{"compound": "BNNiSr", "space_group": "P4/nmm", "method": "phonons alone in PBEsol, at 300 K", "electron λ_mfp(300 K) [nm]": 7.4}
{"compound": "SrTl3", "space_group": "P63/mmc", "method": "phonons alone in PBEsol, at 300 K", "electron λ_mfp(300 K) [nm]": 3.9}
{"compound": "CPbZr2 MAX phase", "method": "phonons alone in PBEsol, at 300 K", "electron λ_mfp(300 K) [nm]": 8.4}
{"compound": "AgS2Ta", "space_group": "P63/mmc", "method": "phonons alone in PBEsol, at 300 K", "electron λ_mfp(300 K) [nm]": 4.2}
{"compound": "AlCuLuZn", "space_group": "F-43m", "method": "phonons alone in PBEsol, at 300 K", "electron λ_mfp(300 K) [nm]": 12.5}
{"compound": "B20 GeRh", "space_group": "P213", "method": "phonons alone in PBEsol, at 300 K", "electron λ_mfp(300 K) [nm]": 12.6}
{"compound": "Pa2CN", "space_group": "P4/mmm", "method": "phonons alone in PBEsol, at 300 K", "electron λ_mfp(300 K) [nm]": 9.8}
{"compound": "Be2Pt3Sr", "space_group": "P6/mmm", "method": "phonons alone in PBEsol, at 300 K", "electron λ_mfp(300 K) [nm]": 15.1}
{"compound": "β-Ge2Mo", "space_group": "I4/mmm", "method": "phonons alone in r2SCAN, at 300 K", "electron λ_mfp(300 K) [nm]": 23.2}
{"compound": "PTe2Zr2", "space_group": "P-3m1", "method": "phonons alone in PBEsol, at 300 K", "electron λ_mfp(300 K) [nm]": 4.8}
{"compound": "LiMgPd2", "space_group": "Fm-3m", "method": "phonons alone in PBEsol, at 300 K", "electron λ_mfp(300 K) [nm]": 43.6}
{"compound": "LaN4Os2Sr", "space_group": "P4/mmm", "method": "phonons alone in PBEsol, at 300 K", "electron λ_mfp(300 K) [nm]": 13.8}